Within PBEsol on r²SCAN geometries, the mean line of the regular N atoms inside the electrode in a stack of TaN(001)/a-HfO2/TaN(001) MIM structure (remark: one small model of the interface) is found to have a standard deviation over atoms of the initial-state N 1s shift of 0.24 eV.

Within r²SCAN, a Zn atom (bonded to 4 O; 2.55 Å from the defect) at interstitial H (charge -1; as a hydroxyl; nearest metals In at 2.5 Å, Zn at 2.6 Å, Ga at 2.6 Å, In at 2.6 Å and In at 3.0 Å) in non-crystalline In–Ga–Zn oxide with [In]:[Ga]:[Zn] = 2:1:1 (remark: such values missed their lab check; a learned potential made the glass; it may ionize in a larger cell; metals trap two of the electrons, and in HSE06 such forms are almost never as stable as charge +1; includes a lasting rearrangement of the glass) is found to have a quadrupole coupling C_Q of ⁶⁷Zn of -11.0 MHz and a field-gradient asymmetry η of 0.70.